Simulation summary

According to r2SCAN+rVV10, the band of the skeletal bend at C bonded to Mo and O (mixed with the skeletal bend at Mo bonded to five C and O; the 2nd highest in wavenumber of 4 such; one mode per cell) at the reacting site after the step Mo(CO)6 → Mo(CO)5* + CO on hydroxylated monoclinic HfO2(-111) slab carrying 2.3 bridging and 2.3 terminal OH groups per square nanometer (A_cell = 1.3 nm²) (remark: the product may have lower forms) has a contribution of the assigned motion to the band of 40 %. According to r2SCAN+rVV10, the band of the Zr-O stretch of OH bonded to Zr (mixed with the motion of the slab's own bonds; one mode per cell) at the reacting site after the step Zr-O-H* + HfCl4 → Zr-O-HfCl3* + HCl (earlier: ZrCl4 binds at O-H and loses Cl as HCl, then H2O replaces the grafted group's Cl with OH, releasing HCl (three times)) on SiO2(101) (α-cristobalite, 4.9 single silanols/nm²) (A_cell = 1.6 nm²) (remark: the product may have lower forms; less sure, as it couples to atoms that were held) has a contribution of the assigned motion to the band of 49 %. At the r2SCAN+rVV10 level, the band of the skeletal bend at CH bonded to two C and Co (mixed with the antisymmetric Co-C stretch of CH bonded to two C and Co; 2 modes per cell) at the reacting site after the step CoCp(CO)2 → Co(C5H5)(CO)* + CO* on bare Mo(110) surface (A_cell = 1.1 nm²) (remark: the product may have lower forms) shows a contribution of the assigned motion to the band of 70 %.